First-principles data

Ni3SrGe2 (P6_3/mmc) by r²SCAN with spin–orbit coupling (remark: not checked against measurements) => total Fermi surface area, summed over both spins 23.0 Å⁻², v_F (Fermi-surface average) 6.32 ×10⁵ m/s, electronic density of states at the Fermi energy, N(E_F) 0.434 states/(eV atom)
a-HfO2 (6.7 OH/nm²), reaction [C2H5O]* + HfCl4 → Cl* + [C2H5O]HfCl3 at a full inhibitor layer of ethanol (bound by EtOH + OH* → C2H5O* + H2O; 5.9 per nm²), cell footprint 1.19 nm², gas pressure set to 10 Pa by transition-state theory on rev-vdW-DF2//r²SCAN+rVV10 (remark: not checked against measurements; from a constrained structure, not a true saddle; in the adsorbed product the ligand only bridges to the surface; one patch of a glass that a learned potential made; the top may be a constrained point on the way into the layer; with estimated vibrations) => log10 of the back-reaction rate constant in s⁻¹ at 250 °C 3.8